Computed values

Compound & Space group & Method & Result \\
\hline
PbY₁₆Ni₁₅O₅₆ & R3̄m & r2SCAN+U & atomic volume 10.9 Å³/atom \\
Fe₂Ga & Pnma & r2SCAN meta-GGA & magnetization M 1.67 μB/atom \\
BaAgCuTe₂ & Pnma & HSE06+D3 & atomic volume 26.2 Å³/atom \\
NaSb2Te2 & Immm & r2SCAN+rVV10 & magnetization M 0.00 μB/atom \\
Ba₂Sr₂Ta₃NbO₁₄ & Cm & r2SCAN meta-GGA & calculated density 6.85 g cm⁻³; energy above the convex hull of competing phases 0 meV/atom; cohesive energy Ec 6.83 eV/atom \\
GdBi31O16Se32 & P4mm & r2SCAN+rVV10 & E_form -0.81 eV/atom \\
Mn₃Fe₂Ge₃ & P6₃/mcm & r2SCAN meta-GGA & E_form -0.14 eV/atom \\
(210) cubic Laves phase NbCo₂ surface & - & r2SCAN meta-GGA & work function φ 4.28 eV \\
ZnHfN₂ & P3m1 & r2SCAN+rVV10 & rigidity modulus 93 GPa; E-modulus 244 GPa \\
(32̄1̄2) CuSc₇S₆ surface & R3̄ & r2SCAN meta-GGA & adsorption energy of the undissociated NH₃ molecule with the r²SCAN meta-GGA -0.94 eV \\
Mg₂Hg₈SeS₉ & P4̄m2 & r2SCAN+rVV10 & E_form -0.48 eV/atom \\
W(AsO₃)(AsO₄) & P3 & r2SCAN+U & magnetization M 0.00 μB/atom \\
VP₂O₇ & P1̄ & HSE06 hybrid DFT & calculated smallest valence-to-conduction band separation at the same k-point 2.93 eV \\
(112̄1) La₆MoSb₂ surface & P6̄2m & r2SCAN meta-GGA & specific surface energy 0.72 J/m^2 \\
TlBa₆Ru₄NbO₁₈ & P3̄m1 & r2SCAN+rVV10 & magnetization M 0.00 μB/atom \\
TaNbC & P3m1 & r2SCAN meta-GGA & rigidity modulus 129 GPa; E-modulus 330 GPa \\